r2SCAN+SOC gives trigonal Cs₂NaVI₆ [P-3m1, No. 164] a density of states within about 0.2 eV of the Fermi level of 0.561 states/eV per atom, a largest spin moment on one atom of 2.068 μB and a largest orbital moment on one atom, in size of 0.130 μB.